At the r²SCAN+rVV10 level, one NO molecule in borophosphosilicate glass (Si28B6P4O75, B:P:Si = 3:2:14) (at one cell's bottleneck, in a ring of 5 Si, 1 B, 1 P and 7 O atoms, centred 2.21 Å from the nearest atom of the undisturbed glass, closest contact N to B 2.52 Å) (remark: the glass is a bond-switching model; the search can miss sites where the gas takes an electron or reacts) shows a jump length across the barrier of 3.1 Å, a net displacement of the most displaced host atom in the barrier-crossing event of 0.4 Å, a diffusion barrier of that individual hop from its less stable site, with coarser settings of 0.01 eV and a saddle-point energy of that single hop relative to its lower-energy endpoint (lower-precision settings) of 0.67 eV.